Calculated properties

crystal; system; theory; remark; isotropic part of the 69Ga hyperfine tensor at the atom with the largest spin, charge state 0 [MHz]
N vacancy with 2 H atoms added near the interface between SiO2 and the polar faces of GaN; 1.3 Å into the GaN from interface 1, the Ga face, (0001), of GaN against SiO2; HSE06; "one site in one model; this method missed its lab check"; 1440.5
an N vacancy with added O near the interface of Si3N4 on the polar faces of Al0.25Ga0.75N; 3.9 Å into the Al0.25Ga0.75N from interface 1, the metal face, (0001), of Al0.25Ga0.75N against Si3N4; HSE06; "one site in one model; this method missed its lab check"; 2841.1